Q: What does PET-OMat-S (machine-learned potential) give for Cs5CuBi2 (R-3m)?
A: The bulk modulus is 10 GPa.

Q: What does MACE-MPA-0 (machine-learned potential) give for Co3Cu5 (R-3m)?
A: The bulk modulus is 155 GPa.

Task: estimate the PBEsol result for La5FeAg2 (Pbam).
Answer: bulk modulus 44 GPa

Task: estimate the PBEsol result for Co6NiAgCu4 (Cm).
Answer: bulk modulus 191 GPa

Task: estimate the PBEsol result for Sc6BiO12 (R-3).
Answer: bulk modulus 157 GPa

Task: estimate the PBEsol result for Hf2Zr4CO2 (C2/m).
Answer: bulk modulus 174 GPa

Q: What does PBEsol give for SrPdGa4 (Cmcm)?
A: The bulk modulus is 68 GPa.

Task: estimate the PBEsol result for La2Fe2P2N (C2/m).
Answer: bulk modulus 132 GPa